Computed values

Compound  Space group  Functional  Remark  Heat of formation [eV atom⁻¹]
ordered Sn0.25Ge0.375Si0.375  R3m, rhombohedral  LDA  -  0.10
ordered PbTe0.5S0.5  P4/mmm, tetragonal  PBE  -  -0.39
Mn3InSn  Pnma  PBE  -  0.16
Au3Cu3Sn2  P-6m2, hexagonal  PET-OMat-S (machine-learned potential)  -  0.00
W3VO8  C2/m, monoclinic  PBEsol  -  -2.10
TiSn3Se8  P-3m1, trigonal  MACE-MPA-0+D3(BJ) (machine-learned potential)  -  -0.57
ordered ZnS0.5Se0.5  Cm, monoclinic  PBEsol  -  -0.73
Mo3Ag  P2/m  PET-OMAD-S (machine-learned potential)  -  0.34
InYAl4N6  Cm  PBEsol  -  -1.17
HfVO4  P-4m2, tetragonal  r2SCAN  doubtful: it includes the strain energy of another functional's geometry  -3.10
AgHgSbS3  Cc  r2SCAN  -  -0.24
HfZrGe2Si2  C2  PBE  -  -0.50
ordered Ba0.5Sr0.5TiO3  Fm-3m, cubic  PBE  -  -3.11
NbW2Si6  C2/m  r2SCAN  doubtful: it includes the strain energy of another functional's geometry  -0.35
TiSnSe4  P2/m, monoclinic  PBE+D3(BJ)  -  -0.68
SnGe2Se3  P3m1, trigonal  SevenNet-l3i5 (machine-learned potential)  -  -0.29